Computed values

Sc4CSb2 (space group I4/mmm), wavelength: 633, thickness: 10 | PBEsol | minimum ħω_p over polarizations 2.71 eV | ratio of the second-largest to the largest principal plasma energy 1 | reflectivity at 633 nm 35 % | localized surface plasmon resonance quality factor −ε1/ε2 at 633 nm 0.00 | L* colour parameter 69 | a* -3
holmium thallium nitride (Ho3TlN) (space group Pm-3m) | r²SCAN | minimum ħω_p over polarizations 3.30 eV | ratio of the second-largest to the largest principal plasma energy 1 | solar absorptance of a flat surface 51 % | visible light transmittance of a film 10 nm thick 21 % | localized surface plasmon resonance quality factor −ε1/ε2 at 633 nm 0.00 | reflectivity at 633 nm 58 %
Pr3SbTe2 (space group Immm), wavelength: 633, thickness: 10 | PBEsol | minimum ħω_p over polarizations 4.45 eV | ratio of the second-largest to the largest principal plasma energy 0.94 | reflectivity at 633 nm 28 % | localized surface plasmon resonance quality factor −ε1/ε2 at 633 nm 0.00 | L* colour parameter 63 | a* -3
half-Heusler MgPtSb (space group F-43m), wavelength: 633, thickness: 10 | PBEsol | minimum ħω_p over polarizations 6.13 eV | ratio of the second-largest to the largest principal plasma energy 1 | reflectivity at 633 nm 33 % | localized surface plasmon resonance quality factor −ε1/ε2 at 633 nm 0.22 | L* colour parameter 56 | a* 10
Sc4Se3S2 (space group C2/m), wavelength: 555, thickness: 200 | PBEsol | minimum ħω_p over polarizations 3.18 eV | ratio of the second-largest to the largest principal plasma energy 0.95 | transparency bandwidth above the lowest plasmon energy 0.00 eV | reflectivity at 555 nm 25 % | localized surface plasmon resonance quality factor −ε1/ε2 at 555 nm 0.00 | L* colour parameter 56.3
KSmB12 (space group Fm-3m), wavelength: 633, thickness: 10 | PBEsol | minimum ħω_p over polarizations 2.22 eV | ratio of the second-largest to the largest principal plasma energy 1 | transparency bandwidth above the lowest plasmon energy 0.99 eV | reflectivity at 633 nm 34 % | localized surface plasmon resonance quality factor −ε1/ε2 at 633 nm 0.00 | L* colour parameter 65
platinum mercury phosphide (Pt5HgP) (space group P4/mmm), wavelength: 633, thickness: 10 | PBEsol | minimum ħω_p over polarizations 4.14 eV | ratio of the second-largest to the largest principal plasma energy 1 | reflectivity at 633 nm 63 % | localized surface plasmon resonance quality factor −ε1/ε2 at 633 nm 0.18 | L* colour parameter 84 | a* -3
alpha-Co3Sn2, wavelength: 555, thickness: 200 | PBEsol | minimum ħω_p over polarizations 1.30 eV | ratio of the second-largest to the largest principal plasma energy 0.81 | reflectivity at 555 nm 45 % | localized surface plasmon resonance quality factor −ε1/ε2 at 555 nm 0.00 | L* colour parameter 72.4 | a* 1
rubidium hafnium selenide (RbHf2Se6) (space group Immm), wavelength: 633, thickness: 10 | r2SCAN+rVV10 | minimum ħω_p over polarizations 0.06 eV | ratio of the second-largest to the largest principal plasma energy 0.05 | reflectivity at 633 nm 40 % | localized surface plasmon resonance quality factor −ε1/ε2 at 633 nm 0.00 | L* colour parameter 67 | a* -1
cesium copper chromium sulfide (Cs2CuCrS4) (space group Fddd) | r²SCAN | minimum ħω_p over polarizations 0.48 eV | ratio of the second-largest to the largest principal plasma energy 0.38 | solar absorptance of a flat surface 82 % | visible light transmittance of a film 10 nm thick 68 % | localized surface plasmon resonance quality factor −ε1/ε2 at 633 nm 0.00 | reflectivity at 633 nm 21 %
yttrium gallium oxide (Y3GaO) (space group Pnma), wavelength: 555, thickness: 200 | r²SCAN | minimum ħω_p over polarizations 1.01 eV | ratio of the second-largest to the largest principal plasma energy 0.60 | reflectivity at 555 nm 46 % | localized surface plasmon resonance quality factor −ε1/ε2 at 555 nm 0.00 | L* colour parameter 73.2 | a* 0.00
scandium hafnium antimonide (ScHfSb) (space group P4/nmm), wavelength: 775, thickness: 10 | r2SCAN+rVV10 | minimum ħω_p over polarizations 2.07 eV | ratio of the second-largest to the largest principal plasma energy 1 | reflectivity at 775 nm 51 % | localized surface plasmon resonance quality factor −ε1/ε2 at 775 nm 0.00 | L* colour parameter 71 | a* -2
barium mercury oxide (Ba4HgO) (space group Cmcm) | r²SCAN | minimum ħω_p over polarizations 1.51 eV | ratio of the second-largest to the largest principal plasma energy 0.90 | solar absorptance of a flat surface 49 % | visible light transmittance of a film 10 nm thick 60 % | localized surface plasmon resonance quality factor −ε1/ε2 at 633 nm 0.55 | reflectivity at 633 nm 51 %
strontium niobium oxide (Sr4Nb3O10) (space group I4/mmm) | r²SCAN | minimum ħω_p over polarizations 1.42 eV | ratio of the second-largest to the largest principal plasma energy 1 | solar absorptance of a flat surface 42 % | visible light transmittance of a film 10 nm thick 94 % | localized surface plasmon resonance quality factor −ε1/ε2 at 633 nm 2.13 | reflectivity at 633 nm 70 %
Y4P3S (space group R-3m) | r2SCAN+rVV10 | minimum ħω_p over polarizations 4.06 eV | ratio of the second-largest to the largest principal plasma energy 0.99 | solar absorptance of a flat surface 61 % | visible light transmittance of a film 10 nm thick 55 % | localized surface plasmon resonance quality factor −ε1/ε2 at 1550 nm 4.57 | reflectivity at 1550 nm 91 %
lanthanum bismuth selenide (La4Bi3Se) (space group P2/c) | r²SCAN | minimum ħω_p over polarizations 2.85 eV | ratio of the second-largest to the largest principal plasma energy 0.95 | solar absorptance of a flat surface 63 % | visible light transmittance of a film 10 nm thick 40 % | localized surface plasmon resonance quality factor −ε1/ε2 at 633 nm 0.00 | reflectivity at 633 nm 36 %
strontium niobium oxide (Sr6Nb7O21) (space group R-3) | r2SCAN+rVV10 | minimum ħω_p over polarizations 3.80 eV | ratio of the second-largest to the largest principal plasma energy 1 | solar absorptance of a flat surface 41 % | visible light transmittance of a film 10 nm thick 98 % | localized surface plasmon resonance quality factor −ε1/ε2 at 633 nm 2.07 | reflectivity at 633 nm 64 %
aluminum titanium nitride (AlTi4N3) (space group P63/mmc), wavelength: 633, thickness: 10 | r²SCAN | minimum ħω_p over polarizations 1.66 eV | ratio of the second-largest to the largest principal plasma energy 0.96 | reflectivity at 633 nm 66 % | localized surface plasmon resonance quality factor −ε1/ε2 at 633 nm 0.35 | L* colour parameter 84 | a* -1
Sr5Ge2Bi (space group I4/mcm), wavelength: 633, thickness: 10 | PBEsol | minimum ħω_p over polarizations 1.75 eV | ratio of the second-largest to the largest principal plasma energy 0.94 | reflectivity at 633 nm 50 % | localized surface plasmon resonance quality factor −ε1/ε2 at 633 nm 0.00 | L* colour parameter 75 | a* -2
half-Heusler MgNiSb, wavelength: 555, thickness: 200 | PBEsol | minimum ħω_p over polarizations 5.90 eV | ratio of the second-largest to the largest principal plasma energy 1 | reflectivity at 555 nm 22 % | localized surface plasmon resonance quality factor −ε1/ε2 at 555 nm 0.00 | L* colour parameter 56.9 | a* 12
GaTa4Te4Se4 (space group F-43m) | r2SCAN+rVV10 | minimum ħω_p over polarizations 0.62 eV | ratio of the second-largest to the largest principal plasma energy 1 | solar absorptance of a flat surface 66 % | visible light transmittance of a film 200 nm thick 1 % | localized surface plasmon resonance quality factor −ε1/ε2 at 555 nm 0.00 | reflectivity at 555 nm 33 %
lanthanum nitride (La2N) (space group R-3m), wavelength: 633, thickness: 10 | r²SCAN | minimum ħω_p over polarizations 2.32 eV | ratio of the second-largest to the largest principal plasma energy 1 | reflectivity at 633 nm 59 % | localized surface plasmon resonance quality factor −ε1/ε2 at 633 nm 0.33 | L* colour parameter 81 | a* -8
nickel vanadium telluride (NiVTe2) (space group P-3m1), wavelength: 1550, thickness: 10 | r2SCAN+rVV10 | minimum ħω_p over polarizations 1.03 eV | ratio of the second-largest to the largest principal plasma energy 0.78 | reflectivity at 1550 nm 51 % | localized surface plasmon resonance quality factor −ε1/ε2 at 1550 nm 0.00 | L* colour parameter 66 | a* 4
tantalum niobium boride (TaNb2B2) (space group P4/mbm), wavelength: 633, thickness: 10 | r²SCAN | minimum ħω_p over polarizations 4.16 eV | ratio of the second-largest to the largest principal plasma energy 0.76 | reflectivity at 633 nm 53 % | localized surface plasmon resonance quality factor −ε1/ε2 at 633 nm 0.00 | L* colour parameter 78 | a* -1
Nd2Cu2Cd intermetallic (space group Cmmm), wavelength: 633, thickness: 10 | PBEsol | minimum ħω_p over polarizations 3.34 eV | ratio of the second-largest to the largest principal plasma energy 0.90 | reflectivity at 633 nm 60 % | localized surface plasmon resonance quality factor −ε1/ε2 at 633 nm 0.50 | L* colour parameter 79 | a* 2
Hf3Fe8Ga intermetallic (space group R3m), wavelength: 633, thickness: 10 | r²SCAN | minimum ħω_p over polarizations 2.74 eV | ratio of the second-largest to the largest principal plasma energy 1 | reflectivity at 633 nm 58 % | localized surface plasmon resonance quality factor −ε1/ε2 at 633 nm 0.00 | L* colour parameter 80 | a* -1
La4B2N5 (space group C2/m) | r²SCAN | minimum ħω_p over polarizations 1.00 eV | ratio of the second-largest to the largest principal plasma energy 0.59 | solar absorptance of a flat surface 73 % | visible light transmittance of a film 10 nm thick 66 % | localized surface plasmon resonance quality factor −ε1/ε2 at 633 nm 0.00 | reflectivity at 633 nm 23 %
BaCaAg intermetallic (space group P21/c) | r²SCAN | minimum ħω_p over polarizations 2.17 eV | ratio of the second-largest to the largest principal plasma energy 0.87 | solar absorptance of a flat surface 34 % | visible light transmittance of a film 10 nm thick 53 % | localized surface plasmon resonance quality factor −ε1/ε2 at 633 nm 1.13 | reflectivity at 633 nm 68 %
Cu7Zn9 intermetallic (space group Pm-3m), wavelength: 633, thickness: 10 | r²SCAN | minimum ħω_p over polarizations 9.43 eV | ratio of the second-largest to the largest principal plasma energy 1 | transparency bandwidth above the lowest plasmon energy 0.00 eV | reflectivity at 633 nm 95 % | localized surface plasmon resonance quality factor −ε1/ε2 at 633 nm 10.30 | L* colour parameter 88
zirconium tin oxide (Zr6Sn2O) (space group P4/mnc), wavelength: 555, thickness: 200 | PBEsol | minimum ħω_p over polarizations 2.19 eV | ratio of the second-largest to the largest principal plasma energy 0.92 | reflectivity at 555 nm 51 % | localized surface plasmon resonance quality factor −ε1/ε2 at 555 nm 0.00 | L* colour parameter 76.7 | a* 1
mercury lead antimonide (HgPb2Sb2) (space group R-3m), wavelength: 633, thickness: 10 | r²SCAN | minimum ħω_p over polarizations 7.37 eV | ratio of the second-largest to the largest principal plasma energy 0.95 | reflectivity at 633 nm 75 % | localized surface plasmon resonance quality factor −ε1/ε2 at 633 nm 1.15 | L* colour parameter 88 | a* 2
Y5In2O2 (space group Imma), wavelength: 633, thickness: 10 | r²SCAN | minimum ħω_p over polarizations 1.61 eV | ratio of the second-largest to the largest principal plasma energy 0.69 | reflectivity at 633 nm 49 % | localized surface plasmon resonance quality factor −ε1/ε2 at 633 nm 0.00 | L* colour parameter 73 | a* 1